crystal & symmetry & system & theory & remark & result \\
\hline
SrCa6O(PO4)4 & R-3m & holes & HSE06 + SOC & The holes are so heavy that they may hop rather than move in bands, which the calculation assumes & S at carrier concentration 1e+18 cm⁻³ and T = 600 K 815 μV/K; S at carrier concentration 1e+19 cm⁻³ and T = 600 K 617 μV/K; S at carrier concentration 1e+20 cm⁻³ and T = 600 K 418 μV/K; S at carrier concentration 1e+21 cm⁻³ and T = 600 K 213 μV/K \\
CdIn2GeAs4 & I-42m & free holes & r²SCAN + SOC & The undoped crystal's own electrons and holes change the coefficient by 10 μV/K or more up to 10¹⁸ per cm³ at 300 K, up to 10¹⁹ at 600 K and up to 10¹⁹ at 900 K, and the second set's often at heavier doping and lower temperature too. Those values, of which some even have their sign reversed, hang on the gap, and on giving electrons and holes the same relaxation time. r2SCAN usually makes a gap too narrow. HSE06 gives these bands a gap of 0.44 eV & peak thermoelectric power factor per relaxation time at 300 K for a thermopower magnitude of 100 μV/K or more 6.2 ×10¹⁰ W/(m K² s); peak thermoelectric power factor per relaxation time at 600 K for a thermopower magnitude of 100 μV/K or more 27 ×10¹⁰ W/(m K² s) \\
AgAsF6 & R-3 & - & DFT-r2SCAN & - & static relative permittivity 5 \\
Li2S2O7 & Pnma & - & DFT-r2SCAN & - & E above hull 0.0 meV/atom; cohesive energy 4.40 eV per atom; density 2.40 g/cm³ \\